First-principles data

Sc3Co2Zn3 (P31m) | HISS (remark: doubtful: it relaxed to a cell whose proportions differ from the given one's by over 8%) | D(E) averaged from about 0.4 eV below to about 0.4 eV above EF 0.410 states/eV per atom